C$_{22}$H$_{32}$Te$_{4}$ [No. 2] | r²SCAN+D3(BJ)-ATM (remark: without LO-TO splitting) | highest Γ-point phonon frequency 3111 1/cm
Mg$_{2}$SiGe$_{2}$ [No. 160] | PET-OMAD-S (machine-learned potential) (remark: without LO-TO splitting) | highest Γ-point phonon frequency 394 1/cm
CrVZrN$_{3}$ [No. 156] | PET-OMat-S (machine-learned potential) (remark: without LO-TO splitting) | highest Γ-point phonon frequency 572 1/cm
FeCu$_{3}$C$_{6}$N$_{6}$ [No. 162] | MACE-MPA-0 (machine-learned potential) (remark: without LO-TO splitting) | highest Γ-point phonon frequency 2173 1/cm
CoPd3Sn4 [P-3m1] | PBEsol (remark: without LO-TO splitting) | highest Γ-point phonon frequency 237 1/cm
Ba$_{2}$IrCuO$_{6}$ [No. 225] | PET-OMat-S (machine-learned potential) (remark: without LO-TO splitting) | highest Γ-point phonon frequency 591 1/cm
La$_{2}$GeBr$_{2}$ [No. 166] | PET-OMAD-S+D3(BJ) (machine-learned potential) (remark: without LO-TO splitting) | highest Γ-point phonon frequency 172 1/cm
CsCl-type ScAg | PBEsol (remark: without LO-TO splitting) | highest Γ-point phonon frequency 168 1/cm
ZrGaNi$_{6}$ [No. 123] | MACE-MPA-0 (machine-learned potential) (remark: without LO-TO splitting) | highest Γ-point phonon frequency 244 1/cm
YInCu2Te4 [P2/m] | MACE-MPA-0+D3(BJ) (machine-learned potential) (remark: without LO-TO splitting) | highest Γ-point phonon frequency 168 1/cm
Cd$_{2}$HgZn$_{2}$Te$_{5}$ [No. 119] | PBEsol (remark: without LO-TO splitting) | highest Γ-point phonon frequency 182 1/cm
Hf$_{4}$NbMoN$_{6}$ [No. 38] | PBEsol (remark: without LO-TO splitting) | highest Γ-point phonon frequency 663 1/cm
AsGaO$_{2}$S [No. 99] | MACE-MPA-0 (machine-learned potential) (remark: without LO-TO splitting) | highest Γ-point phonon frequency 555 1/cm
AuHg$_{4}$ [No. 139] | PBEsol (remark: without LO-TO splitting) | highest Γ-point phonon frequency 96 1/cm
ZnY2SiN4 [I-42m] | SevenNet-0 (machine-learned potential) (remark: without LO-TO splitting) | highest Γ-point phonon frequency 696 1/cm
VNb$_{2}$Mo$_{4}$ [No. 160] | PET-OMAD-S (machine-learned potential) (remark: without LO-TO splitting) | highest Γ-point phonon frequency 257 1/cm
Hf$_{3}$Pt$_{2}$NiSi$_{3}$ [No. 156] | PET-OMat-S (machine-learned potential) (remark: without LO-TO splitting) | highest Γ-point phonon frequency 302 1/cm
Pb$_{4}$BiSbBr$_{2}$ [No. 10] | PET-OMat-S (machine-learned potential) (remark: without LO-TO splitting) | highest Γ-point phonon frequency 109 1/cm
MnAlB [Cmmm] | MACE-MPA-0 (machine-learned potential) (remark: without LO-TO splitting) | highest Γ-point phonon frequency 838 1/cm
AlB2-type HfB2 [P6/mmm], +1% uniaxial strain along [0001] | r²SCAN (remark: without LO-TO splitting) | highest Γ-point phonon frequency 821 1/cm
Mg$_{2}$BeCd$_{2}$HgSe$_{6}$ [No. 6] | PET-OMat-S (machine-learned potential) (remark: without LO-TO splitting) | highest Γ-point phonon frequency 462 1/cm
YSn$_{2}$ [No. 141] | GAM (remark: doubtful: it relaxed to a cell whose proportions differ from the given one's by over 8%; without LO-TO splitting) | highest Γ-point phonon frequency 161 1/cm
CdSbAs [No. 156] | r²SCAN (remark: without LO-TO splitting) | highest Γ-point phonon frequency 167 1/cm
SrSbAsO$_{6}$ [No. 149] | SevenNet-l3i5 (machine-learned potential) (remark: without LO-TO splitting) | highest Γ-point phonon frequency 666 1/cm